First-principles data

Neutral $\mathrm{V_{C}}$ in cubic dititanium carbide (24-atom supercell) was studied in DFT-r2SCAN, where its mean density of states in a window of roughly ±0.4 eV centred on E$_F$ equals 0.681 states/eV per atom.
$\mathrm{In_{Ga}}$ (6-fold site) in BaIr$_2$Ga$_3$ in Cmcm, orthorhombic (substituted fraction x = 1/12) was studied in DFT-PBEsol, where its mean density of states in a window of roughly ±0.4 eV centred on E$_F$ equals 0.439 states/eV per atom.
Within DFT-r2SCAN, neutral $\mathrm{V_{Ga}}$ (site 5 of 5) in Ga$_5$N$_4$As in R3m, rhombohedral (30-atom supercell) is found to have an average outward movement of the atoms coordinating the defect site of 0.258 angstrom and a largest host-atom relaxation distance of 0.286 angstrom.
The (110) surface of K3BiO4 in P-1 (7.6 Å film) was studied in DFT-PBEsol, where its EA equals 3.0 eV.
A (001) slab of AuAg in Pmma, orthorhombic (film 10.0 angstroms in thickness) was studied in v2-sregTM (remark: doubtful), where its work function Φ equals 4.9 eV.
Within SCAN, InGaSeS in Ima2, orthorhombic (remark: doubtful: it includes the strain energy of another functional's geometry) is found to have a formation energy per atom of -0.6 eV atom⁻¹.
Within vdW-DF-C09, Mg$_4$Zn$_3$CdS$_8$ in P1, triclinic (remark: doubtful: it includes the strain energy of another functional's geometry) is found to have a mixing enthalpy with respect to Cm MgCdS$_2$ and Cm MgZnS$_2$ of 1.555 meV atom⁻¹.
The (001) surface of Ca2Ir2GaAl in C2/c (4.2 Å film) was studied in DFT-HSE06 (remark: doubtful: it includes the strain energy of another functional's geometry), where its E$_{surf}$ equals 1.1 J/m2.
A slab model of the (100) surface of ordered W$_{0.5}$Mo$_{0.5}$ (~8 Å thick, outermost Mo replaced by Ta) was studied in TASK, where its calculated E$_g$ equals 0.0 eV.
Neutral $\mathrm{La_{i}}$ in La$_2$NiAg in P2$_1$/m, monoclinic (vs. pure elements, 32 atoms/cell) was studied in DFT-PBEsol, where its formation energy equals 1.3 eV.
Neutral $\mathrm{O_{i}}$ in YAl$_6$ in P4/nbm, tetragonal (28-atom supercell) was studied in DFT-HSE06, where its mean density of states in a window of roughly ±0.4 eV centred on E$_F$ equals 0.219 states/eV per atom.
Within DFT-r2SCAN, a (11$\bar{2}$0) slab of SnGe$_4$S$_4$Te in R3m, rhombohedral (film 5.8 angstroms in thickness) (remark: doubtful: it includes the strain energy of another functional's geometry) is found to have an E$_{surf}$ of 0.2 J/m2.
Within HSE12, a (100) slab of PbTe$_3$ in P4/nmm, tetragonal (film 13.4 angstroms in thickness) is found to have a mean density of states in a window of roughly ±0.2 eV centred on E$_F$ of 0.096 states/eV per atom.
Within DFT-HSE06, neutral $\mathrm{Ga_{As}}$ (site 1 of 2) in Ga$_6$NP$_3$As$_2$ in Pm, monoclinic (vs. pure elements, 24 atoms/cell) (remark: doubtful: it includes the strain energy of another functional's geometry) is found to have a formation energy of 2.3 eV.
Within DFT-HSE06, Mg$_3$Cd$_3$SSe$_5$ in Cm, monoclinic is found to have a calculated E$_g$ of 2.7 eV.
Within r2SCAN-L, InAlGa3BP6 in Cm is found to have a hole effective mass m$_h$* harmonically averaged over directions of 0.268 mₑ.
The (11-20) surface of Mn3Co3Si2 in R3m (7.9 Å film) was studied in DFT (LDA), where its calculated E$_g$ equals 0.0 eV.
Within PET-OMAD-S (machine-learned potential), $\mathrm{S_{N}}$ in PdCu$_3$N (copper palladium nitride) in Pm$\bar{3}$m, cubic (substituted fraction x = 1/8) is found to have a substitutional energy of 1.0 eV.
Within HSE12, a (101) slab of α-copper(I) tetrabromoaluminate in P$\bar{4}$2c, tetragonal (film 15.0 angstroms in thickness) is found to have an EA of 2.7 eV.
Within MS0, orthorhombic strontium zirconate in Pnma, orthorhombic is found to have a median photon energy hν for optical transitions of 8.945 eV.
Zn5S3Se2 in Imm2 was studied in DFT-HSE06, where its calculated smallest direct gap equals 2.878 eV.
Within r2SCAN+SOC, ZrPdSn in P63/mmc is found to have a mean density of states in a window of roughly ±0.4 eV centred on E$_F$ of 0.615 states/eV per atom.
ZrMnFeP$_2$ in I$\bar{4}$m2, tetragonal was studied in DFT-r2SCAN, where its mean density of states in a window of roughly ±0.4 eV centred on E$_F$ equals 0.567 states/eV per atom.
Within PBEsol+DMFT, SrRhIrGe$_2$ in F222, orthorhombic is found to have a max. long-lived d moment (PM state) of 0.006 μB, a largest instantaneous d-shell magnetic moment of 1.153 μB and a mass enhancement m*/m of 1.023.